Computed values

PtYGe (space group Pnma) / r2SCAN / C11 189 GPa / C12 67.6 GPa / C13 80.5 GPa / C22 234 GPa / C23 131 GPa / C33 219 GPa
AlGaSe<sub>3</sub> (space group Cc) / r2SCAN+rVV10 / C11 75.8 GPa / C12 22.6 GPa / C13 16.3 GPa / C22 66.3 GPa / C23 14.9 GPa / C33 98.1 GPa
Ga<sub>8</sub>Rh<sub>3</sub>Tb<sub>3</sub> (space group Immm) / r2SCAN / C44 51.3 GPa / C55 77.4 GPa / C66 57.9 GPa
Bi2O2(SO4) (space group C2/c) / r2SCAN / C46 -4.4 GPa
Ga<sub>11</sub>ZnCo<sub>4</sub> (space group P2/m) / r2SCAN / C11 230 GPa / C12 78.9 GPa / C13 61.9 GPa / C22 146 GPa / C23 82.6 GPa / C33 219 GPa
BiRhSm (space group Pnma) / r2SCAN / C11 141 GPa / C12 59.2 GPa / C13 66.1 GPa / C22 156 GPa / C23 120 GPa / C33 160 GPa
Zn<sub>2</sub>Ag<sub>5</sub>Sr (space group Immm) / r2SCAN / C11 79.1 GPa / C12 56.3 GPa / C13 51.2 GPa / C22 123 GPa / C23 57.3 GPa / C33 92.5 GPa
CuTe<sub>2</sub>Cl (space group P2<sub>1</sub>/c) / r2SCAN+rVV10 / C11 63.0 GPa / C12 21.5 GPa / C13 12.9 GPa / C22 27.0 GPa / C23 14.0 GPa / C33 30.8 GPa
C<sub>14</sub>H<sub>28</sub>Eu<sub>2</sub>N<sub>4</sub>O<sub>24</sub> (space group P-1) / r2SCAN+rVV10 / C45 -5.0 GPa / C46 0.2 GPa / C56 -3.2 GPa
PtZnLa<sub>2</sub>O<sub>6</sub> (space group R-3) / r2SCAN / C11 264 GPa / C12 151 GPa / C13 124 GPa / C33 218 GPa / C44 61.7 GPa / C14 -6.1 GPa
cubic Laves phase Pt<sub>2</sub>Ca / r2SCAN / C11 214 GPa / C12 115 GPa / C44 76.8 GPa
Chevrel phase Mo<sub>6</sub>ErS<sub>8</sub> / r2SCAN / C15 5.5 GPa